Computed values

At the ωB97X-D3(BJ) level, gaseous WO2(OH)(OtBu)⁺ (doublet, cation of: (tert-butoxo)(hydroxo)dioxotungsten) shows an OH ligand Hirshfeld spin population of 0.00 and a sum of Hirshfeld atomic spin populations over the tert-butoxido ligand of 0.96.